DFT results

Compound & Symmetry & Case & Functional & Result \\
\hline
cesium cadmium arsenide (CsCd$_4$As$_3$) & P4/mmm & - & r²SCAN+rVV10 & Cs RMS displacement per axis at 0 K 0.052 Å; Cd RMS displacement per axis at 0 K 0.047 Å; As RMS displacement per axis at 0 K 0.047 Å \\
SrGeOSe$_2$ & P2$_1$2$_1$2$_1$ & at T = 300 K & r2SCAN & median free path of the heat carriers 10 nm; median group speed of heat-conducting phonon modes 1.6 km s⁻¹; median phonon scattering time for heat-carrying modes 7.4 ps \\